## BaMnTe2 (Pnma)
HSE06 hybrid DFT results
calculated band gap: 2.17 eV

## AgS2Sc (R3m), (11-20) slab
r²SCAN+rVV10 results
surface energy: 0.76 J/m²